First-principles data

At the r2SCAN+U level, Zn<sub>5</sub>Be<sub>4</sub>Fe<sub>3</sub>Si<sub>6</sub>O<sub>24</sub> (P1) shows a ρ<sub>calc</sub> of 4.21 g/cc and an E<sub>compound</sub> − E<sub>competing</sub> phases of 77 meV/atom.
According to r2SCAN+rVV10, Pt<sub>2</sub>Te<sub>3</sub> (R-3m) has a ρ<sub>calc</sub> of 10.70 g/cc, an E<sub>compound</sub> − E<sub>competing</sub> phases of -2 meV/atom, an E<sub>coh</sub> of 4.37 eV atom⁻¹ and a Fermi-level density of states of 0.26 per eV per atom.
According to r2SCAN+rVV10, YTe<sub>2</sub> (P4/nmm) has a ρ<sub>calc</sub> of 6.59 g/cc, an E<sub>compound</sub> − E<sub>competing</sub> phases of 40 meV/atom, an E<sub>coh</sub> of 4.49 eV atom⁻¹ and a Fermi-level density of states of 0.16 per eV per atom.
At the DFT (r2SCAN) level, CaTaB<sub>4</sub> (P6/mmm) shows a ρ<sub>calc</sub> of 7.06 g/cc, an E<sub>compound</sub> − E<sub>competing</sub> phases of -9 meV/atom, an E<sub>coh</sub> of 6.40 eV atom⁻¹ and a Fermi-level density of states of 0.30 per eV per atom.